Computed values

MACE-MPA-0 (machine-learned potential) predicts that a neutral vacant Si site (site 1 of 4) in Si2CGe (No. 156) (32-atom supercell, elemental reference states) has a defect formation energy of 0.1 eV.
MACE-MPA-0 (machine-learned potential) predicts that a neutral vacant O site (site 3 of 5) in ordered Mg0.2Zn0.8O (No. 160) (30-atom supercell, elemental reference states) has a defect formation energy of 4.3 eV.
SevenNet-l3i5 (machine-learned potential) predicts that neutral antisite Si on the Li sublattice (13-fold site) in Li2Si (No. 166) (Si-rich limit, 24-atom supercell) has a defect formation energy of 0.1 eV.
GGA-PBEsol gives a neutral vacant O site in scheelite-type calcium selenate (24-atom supercell, elemental reference states) a defect formation energy of 1.1 eV.